{"compound": "LaLuAl2O6", "space_group": "P4/mmm, no. 123", "method": "r2SCAN+rVV10", "remark": "doubtful: it includes the strain energy of another functional's geometry", "ΔH_mix relative to LaAlO3 (Pm-3m) and LuAlO3 (Pm-3m) [meV per atom]": 7.737}